According to GGA-PBEsol, trigonal TiVCSi (P-3m1) has a calculated band gap of 0.00 eV.